DFT results

According to r2SCAN meta-GGA, Cs2InScH6 (Fm-3m) (on the lattice of Cs2InAlH6) has a calculated lowest direct band-gap energy E_dir of 0.781 eV.

According to HSE06@PBE, ZrMgY2O6 (P21/c, no. 14) has a calculated lowest direct band-gap energy E_dir of 5.947 eV.

At the PBE0 level, Zn2MgS3 (P3m1, no. 156) (under biaxial strain of +3% in the (0001) plane, other dimensions fixed) shows a calculated lowest direct band-gap energy E_dir of 4.128 eV.

According to rev-vdW-DF2, AlB2N3 (C2/m) has a calculated lowest direct band-gap energy E_dir of 2.889 eV.